Calculated properties

silver gallium oxide (AgGaO2) in Pna21, (100) slab, 13.6 Å film by HSE06 => surface energy γ 0.87 J m-2
Ti6Mo3WRh2 in I4mm by PBEsol => DOS within ~0.4 eV of E_F 0.977 states/eV per atom, energy relative to the composition-weighted average of Ti3Mo2Rh and Ti3W2Rh in their P4/mmm forms 1.062 meV per atom
ScZrSi in P4/nmm, neutral O interstitial, 24-atom cell by r2SCAN => greatest distance moved by any host atom 0.108 Å
Mg5AgSn4(110) surface in P4/mmm, 9.4 Å film by WC (remark: doubtful) => DOS within ~0.2 eV of E_F 0.357 states/eV per atom
BaRh3B2 in P6/mmm, nickel-on-rhodium substitution, 1 in 18 by PBEsol => ΔE_sub 0.95 eV
Al8C3N4 in R-3m, As substituting for Al (next to 1 N), 1 in 24 by HISS => DOS within ~0.4 eV of E_F 0.105 states/eV per atom
In3SeF7, bromine-on-fluorine substitution (site 1 of 3) in a sheet, 1 in 21 by r2SCAN (remark: doubtful) => E_vac − E_VBM 7.88 eV
MgLaNi2Ga2 in P-3m1, (11-20) surface, 6.3 Å film by HSE12s => computed band-gap energy 0.00 eV
Al2V2O7 in C2/c, (001) surface, 14.5 Å film by HISS => maximum local spin moment 0.859 Bohr magnetons
SiS, sheet by HSE06 => computed largest E_g near the Fermi energy 1.012 eV, computed E_gap (HOMO-LUMO) 1.012 eV
Sc2Au4ZnGa in R-3m by r2SCAN => DOS within ~0.2 eV of E_F 0.441 states/eV per atom
ordered Ag4Al1.5Ga1.5 in Pm by PBEsol => formation energy per atom -0.04 eV/atom
HfRh6Sb in P4/mmm by PBEsol => DOS within ~0.4 eV of E_F 0.752 states/eV per atom
Sr2AuN(11-20) surface in R3m, 3.8 Å film by HSE06 => computed minimum direct band gap 1.500 eV
YCu2O4 in I41/a by r2SCAN => magnetization M 0.14 μ_B/atom
Zr2N2Te(11-20) surface in P63/mmc, 5.5 Å film by PBEsol => surface energy γ 1.21 J m-2